Calculated properties

- Al2Si2P3Br3 in P31m, sheet, 3 layers: HSE06+D3 (remark: doubtful) ionization potential 6.6 eV
- hexagonal diamond Si in P63/mmc, (10-11) surface, 13.2 Å film, hydrogen-capped: TASK ionization potential 4.6 eV
- PtS5SeSn2 in Cm, no. 8, two-dimensional (2D) nanosheet, 1 ML: vdW-DF-C09 (remark: doubtful) ionization potential 6.3 eV
- AsGa3InSb3(11-20) slab in R3m, no. 160, film thickness 6.5 Å: DFT-r2SCAN ionization potential 4.9 eV